Calculated properties

According to SevenNet-l3i5+D3(BJ) (machine-learned potential), SnSiO3 (Cm) has a formation energy of -2.0 eV atom⁻¹.
At the MACE-MPA-0 (machine-learned potential) level, Fe3Co3AsP2 (Pm) shows a formation energy of -0.4 eV atom⁻¹.
At the DFT (PBEsol) level, ordered K0.5Li0.5NbO3 (R3) (remark: doubtful: it includes the strain energy of another functional's geometry) shows a formation energy of -2.6 eV atom⁻¹.
At the r2SCAN+rVV10 level, Cu5IrWTi3 (Amm2) (remark: doubtful: it includes the strain energy of another functional's geometry) shows a formation energy of -0.1 eV atom⁻¹.